Simulation summary

We ran DFT (r2SCAN) on chlorine on the fluorine site in BaRhF$_{6}$ (space group R-3m) (1/18 substitution) (remark: doubtful: the cells may differ in a second way, such as a distortion that only some of them made, so their differences needn't come from the stated change) and found that its density of states within about 0.4 eV of the Fermi energy is 0.330 states/eV per atom and its spin polarization ratio near the Fermi energy is -74.04 %.
We ran DFT (LDA) on a neutral lanthanum self-interstitial in La$_{6}$SnO$_{12}$ (space group R-3) (supercell size: 38 atoms) and found that its density of states within about 0.4 eV of the Fermi energy is 0.757 states/eV per atom.
When a neutral copper monovacancy in PtPd$_{6}$Cu (space group P4/mmm) (supercell size: 32 atoms) is calculated with HSE12, the density of states within about 0.4 eV of the Fermi energy is 0.867 states/eV per atom.
We ran hybrid DFT (HSE06) on barium on the calcium site in ordered Sr$_{0.5}$Ca$_{0.5}$N$_{2}$ (space group C2) (11.1% Ba-doped) and found that its density of states within about 0.4 eV of the Fermi energy is 0.355 states/eV per atom.
We ran DFT (LDA) on cadmium on the cobalt site (site 1 of 2) in FeCo$_{2}$NiSe$_{6}$ (space group R3) (1/6 substitution) and found that its density of states within about 0.4 eV of the Fermi energy is 0.768 states/eV per atom, its spin polarization ratio near the Fermi energy is -10.29 %, its total magnetic moment per cell is 3.553 μ_B and its largest local magnetic moment (spin contribution) is 1.069 μ_B.
We ran hybrid DFT (HSE06) on Ag$_{7}$AuAlGeSb (space group Cm) and found that its density of states within about 0.4 eV of the Fermi energy is 0.262 states/eV per atom and its E$_{mix}$ (ref. Ag$_{7}$AuAl$_{2}$Sb and Ag$_{7}$AuGe$_{2}$Sb, both Cm) is 1.253 meV per atom.
When ordered Pt$_{4}$Zn$_{0.5}$Cd$_{2.5}$Al (space group Amm2) is calculated with DFT (r2SCAN), the density of states within about 0.4 eV of the Fermi energy is 0.240 states/eV per atom and the E$_{mix}$ (ref. Pt$_{4}$Zn$_{3}$Al and Pt$_{4}$Cd$_{3}$Al, both I4/mmm) is 28.87 meV per atom.
When Pd$_{5}$Au$_{4}$Ag$_{2}$ (space group P-1) is calculated with DFT (LDA) (remark: doubtful), the density of states within about 0.4 eV of the Fermi energy is 0.606 states/eV per atom.
We ran HISS on a neutral Ge interstitial (Ge_i) in Ge2Mn2Y (space group I4/mmm, tetragonal) (simulation box of 25 atoms) and found that its density of states within about 0.4 eV of the Fermi energy is 0.250 states/eV per atom, its spin polarization ratio near the Fermi energy is -31.99 %, its total magnetic moment per cell is 38.64 μ_B and its largest local magnetic moment (spin contribution) is 4.139 μ_B.
We ran HISS on iodine on the tellurium site in MgCu$_{2}$SnTe$_{4}$ (space group P-42m) (1/16 substitution) (remark: doubtful: the average over energy may be far from the value at the Fermi level itself, and can even change the other way) and found that its density of states within about 0.4 eV of the Fermi energy is 0.085 states/eV per atom.
When silicon on the gallium site (14-fold site) in MgRu$_{4}$FeGa$_{2}$ (space group P4/mmm) (1/8 substitution) is calculated with DFT (PBEsol) (remark: not the ground state), the density of states within about 0.4 eV of the Fermi energy is 0.807 states/eV per atom, the spin polarization ratio near the Fermi energy is 9.31 %, the total magnetic moment per cell is 9.183 μ_B and the largest local magnetic moment (spin contribution) is 2.368 μ_B.
When indium on the zinc site in Y$_{5}$Zn$_{2}$Bi (space group I4/mcm) (1/8 substitution) is calculated with hybrid DFT (HSE06), the density of states within about 0.4 eV of the Fermi energy is 0.643 states/eV per atom.
When AgSb2F12 (space group P-1) is calculated with HSEsol+SOC, the density of states within about 0.4 eV of the Fermi energy is 0.171 states/eV per atom.
When Ni$_{5}$Cu$_{3}$In$_{4}$ (space group P2/m) is calculated with r2SCAN+rVV10, the density of states within about 0.4 eV of the Fermi energy is 0.487 states/eV per atom.
When Rh3Sn4 (space group P-1) is calculated with DFT (LDA), the density of states within about 0.4 eV of the Fermi energy is 0.534 states/eV per atom.
When arsenic on the sulfur site (3-fold site) in Ir$_{3}$S$_{8}$ (space group R-3) (1/24 substitution) is calculated with DFT (PBEsol), the density of states within about 0.4 eV of the Fermi energy is 0.238 states/eV per atom.
When Ca$_{3}$Ag$_{2}$Al$_{9}$ (space group C2/m) is calculated with HISS, the density of states within about 0.4 eV of the Fermi energy is 0.187 states/eV per atom.
When a neutral ruthenium-on-niobium antisite defect in TiNb$_{2}$Ru$_{6}$Al$_{3}$ (space group I4/mmm) (supercell size: 24 atoms) is calculated with hybrid DFT (HSE06), the density of states within about 0.4 eV of the Fermi energy is 0.357 states/eV per atom.
We ran DFT (r2SCAN) on tungsten on the scandium site (next to 7 Cu, 6 Sc and 1 Zn) in Sc$_{6}$Cu$_{5}$Zn (space group Cmmm) (1/18 substitution) and found that its density of states within about 0.4 eV of the Fermi energy is 0.754 states/eV per atom.
We ran LDA+SOC on L12 PtCu$_{3}$ and found that its density of states within about 0.4 eV of the Fermi energy is 0.509 states/eV per atom.
We ran DFT (PBEsol) on a neutral silicon monovacancy in BaNi$_{2}$Si (space group P6$_{3}$/mmc) (supercell size: 32 atoms) and found that its density of states within about 0.4 eV of the Fermi energy is 0.701 states/eV per atom.
When selenium on the tellurium site (site 1 of 2) in Y$_{8}$GeAs$_{3}$Te$_{4}$ (space group R-3m) (1/8 substitution) is calculated with r2SCAN+SOC, the density of states within about 0.4 eV of the Fermi energy is 0.321 states/eV per atom.
We ran DFT (r2SCAN) on zirconium on the copper site in orthorhombic SrCuO$_{2}$ (1/8 substitution) and found that its density of states within about 0.4 eV of the Fermi energy is 0.290 states/eV per atom.
We ran DFT (r2SCAN) on manganese on the tin site in IrSn$_{2}$ (space group Fm-3m) (1/16 substitution) and found that its density of states within about 0.4 eV of the Fermi energy is 0.444 states/eV per atom, its spin polarization ratio near the Fermi energy is 4.75 %, its total magnetic moment per cell is 3.766 μ_B and its largest local magnetic moment (spin contribution) is 4.198 μ_B.